Calculated properties

Crystal  Space group  System  Method  Remark  Result  measured
TiMoMn2  Fm-3m  -  DFT-r2SCAN  doubtful: it includes the strain energy of another functional's geometry  formation energy -0.04 eV/atom  -
Sr2SbNbO6  Pmm2  -  DFT-PBE  -  volume 16.9 Å³/atom  -
CdIn2SnO6  P-3m1  -  rev-vdW-DF2  -  volume 13.7 Å³/atom  -
FeSb  Cmcm  +1% (001) biaxial strain, out-of-plane dimension fixed  DFT-PBEsol  -  mean distance to the nearest neighbour 2.552 Å; shortest distance from Fe to its first shell of neighbours 2.489 Å; longest distance from Fe to its first shell of neighbours 2.618 Å  -
Sc4GeAlC2  P-6m2  -  DFT-PBE  -  density 3.643 g/cm³; mean distance to the nearest neighbour 2.476 Å; lattice constant a 3.310 Å; lattice constant c 14.58 Å; mean distance from the Sc site to its 3 nearest neighbours 2.278 Å  -
Pd4GeSn  P-6m2  -  DFT-PBE  doubtful: it includes the strain energy of another functional's geometry  formation energy -0.32 eV/atom  -
NaFeO2  C2/m  -  DFT-HSE06  -  largest spin moment on one atom 4.200 μB  NaFeO2 (β, Pna21): ordered moment = 4.2 μB (for Fe, 290 K)
Y2O2Te  I4/mmm  -  MACE-MPA-0 (machine-learned potential)  -  volume 19.3 Å³/atom  -
NiTeO3  Pnma  -  PBE+U  -  volume 12.0 Å³/atom  -
ZB GaAs  -  -  PBE+D3(BJ)  -  bulk modulus 68 GPa  bulk modulus = 75 GPa (cubic)
InAlAsSb  Pmm2  -  DFT-HSE06  -  theoretical smallest direct gap 0.538 eV  -
wurtzite SnC  -  -  DFT-PBE  doubtful  mean electronic relative permittivity 10.15; long-wavelength refractive index (mean over directions) 3.185  -